First-principles data

Y$_4$BiAsTe$_2$ (space group P2/m, #10); r2SCAN+rVV10; normalized first moment of the occupied Te 5p projected density of states about E$_F$ -4.27 eV
MnInCrSe$_3$ (space group Cmcm, #63); r²SCAN; normalized first moment of the occupied Cr 3d projected density of states about E$_F$ -2.26 eV; 4p-projected electron count per Se site in the occupied bands 4.7; normalized first moment of the occupied Se 4p projected density of states about E$_F$ -3.24 eV
BaIn$_3$Bi$_2$ (space group C2/m, #12); r2SCAN+rVV10; normalized first moment of the occupied Bi 6s projected density of states about E$_F$ -10.75 eV; 6p-projected electron count per Bi site in the occupied bands 3.6; normalized first moment of the occupied Bi 6p projected density of states about E$_F$ -2.36 eV
Ba$_2$BiSbSe$_5$ (space group Cmc2$_1$, #36); r2SCAN+rVV10; normalized first moment of the occupied Sb 5s projected density of states about E$_F$ -9.17 eV; 5p-projected electron count per Sb site in the occupied bands 2.5; 4p-projected electron count per Se site in the occupied bands 4.9; normalized first moment of the occupied Se 4p projected density of states about E$_F$ -3.07 eV